bare cubic TaN(100), distorted, surface Ta atom (bonded to 5 N, and to C of the adsorbate; 0.5 Å below the adsorbate-free surface's top heavy atom) beside reacted acetylacetone (enol) (split into C5H7O (on Ta) and OH (on Ta)), coverage 0.65 per nm² by PBEsol ΔSCF on r2SCAN+rVV10 geometries (remark: its lab check passed, but had no case like this; the thin slab distorts; the surface is metastable, as it has a lower form; the slab is probably too thin, so it may be 0.4 eV off; its calibration, in a metal, may not carry over; other products may be lower) → Fermi-referenced Ta 4f7/2 XPS binding energy calibrated to a single measured peak 23.34 eV
adsorbate-free Ta(110), surface Ta atom (bonded to H and 10 Ta; level with the adsorbate-free surface's top heavy atom; one of 2 alike) beside reacted H2O (split into OH (on Ta) and H (on Ta)), coverage 0.81 per nm² by r2SCAN ΔSCF on r2SCAN+rVV10 geometries (remark: other products may be lower) → Fermi-referenced Ta 4f7/2 XPS binding energy calibrated to a single measured peak 22.03 eV, Ta 4f7/2 binding energy shift relative to the substrate peak 0.46 eV, initial-state component of the Ta 4f7/2 binding energy shift with respect to the substrate line 0.57 eV, final-state contribution to the Ta 4f7/2 core-level shift relative to the substrate peak -0.11 eV